First-principles data

## a Si dangling bond (backed by two Si and one O) near the interface of HfO2/SiO2 on Si(001) (model 2), 0.5 Å into the Si from interface 1, the upper (001) face of Si against SiO2, total charge -1, reaction: Si-H + H in a bond of the channel → bare Si + H2
HSE06 results
remark: one path at one site in one model; the bonds that change differ from those named; an end point may not be fully relaxed; the reactants have a lower arrangement; this method missed its lab check
energy of the initial state relative to the neutral dangling bond alone, H2 in the gas and an electron at the conduction edge of Si: -0.12 eV